Computed values

Formula  Theory  Valence band discontinuity ΔEv (positive if higher in the film) [eV]  Conduction band discontinuity ΔEc (positive if higher in the film) [eV]
La2Hf2O7(110) (Fd-3m) on top of Cu2O(110) (Pn-3m)  r2SCAN+rVV10 with HSE06 band edges  -2.38  1.57